formula, symmetry, case, theory, remark, result, observed
Sc₂TiGa, "P4/mmm, no. 123", -, HSEsol, -, Debye characteristic temperature from elastic data 428.0 K, -
Co5Ni, P4/mmm, -, DFT-r2SCAN, -, polycrystalline transverse sound velocity 3.411 km s⁻¹; Debye characteristic temperature from elastic data 512.7 K, -
ordered Cd₀.₇₅Zn₀.₂₅Se₀.₂₅Te₀.₇₅, "R3m, no. 160", -, Stillinger-Weber (force field), -, bulk modulus B0 49 GPa, -
Cu₂HfAs₂, "P3̄m1, no. 164", -, DFT-r2SCAN, -, mean atomic volume 16.9 A^3/atom, -
Au₂AgCu, "Cmmm, no. 65", -, PET-OMAD-S (machine-learned potential), -, ΔEf -0.02 eV/atom, -
ordered AgAl₀.₅Ga₀.₅STe, "P1, no. 1", -, DFT-PBEsol, doubtful, ε∞ (isotropic average) 8.869; orientationally averaged refractive index in the long-wavelength limit 2.978, -
Co₃Si, "Pm3̄m, no. 221", (111) plane strained biaxially by +0.75%, DFT-HSE06, -, calculated bandgap energy 0.00 eV, "unstrained Co3Si (phase not stated): band gap = 0 eV (metallic, no gap)"
Ra2LaAsO6, Fm-3m, -, optB88-vdW, -, mean atomic volume 15.6 A^3/atom, -
Pt₂Cu₂AsPS₄, "Cm, no. 8", at p = 8 GPa, DFT-r2SCAN, -, wavenumber of the lowest-lying optical phonon at the Brillouin zone centre (negative if imaginary) 84.61 cm^-1, -
Ba₄BiTe₂Br, "I4/mmm, no. 139", -, DFT-HSE06, without LO-TO splitting, maximum zone-center phonon frequency (no LO-TO splitting) 100 cm^-1, -
Gd3ScN, Pm-3m, -, MACE-MPA-0 (machine-learned potential), -, shear modulus (VRH average) 44.03 GPa; Hill Young's modulus EH 108.8 GPa; elastic constant C11 116.1 GPa; elastic constant C12 44.90 GPa; elastic constant C44 50.76 GPa; Poisson's ratio νH in the Hill approximation 0.236, -
Be3ZnSe4, P-43m, at 4 GPa, DFT-r2SCAN, -, cell length a 5.213 angstrom; density 4.786 g/cm^3; nearest-neighbor distance averaged over all atoms 2.241 angstrom; shortest bond length from Be to its first coordination sphere 2.223 angstrom; d_max from Be to its first coordination shell 2.223 angstrom; volume strain εV -4.648 %, -
ordered Sn₂Te₂Se₀.₅S₀.₅, "P2/m, no. 10", -, DFT (LDA), -, ΔEf -0.28 eV/atom, -
Zr2Pd2LiAg, Amm2, -, DFT-HSE06, -, electronic density of states near the Fermi level (within about 0.4 eV) 0.341 states/eV per atom, -
In4SnO8, C2/m, -, DFT-PBEsol, -, bulk modulus B0 61 GPa, -
ordered Mg₀.₅Cd₀.₂₅Zn₀.₂₅S, "I4̄2m, no. 121", -, DFT-PBEsol, -, mean atomic volume 22.1 A^3/atom, -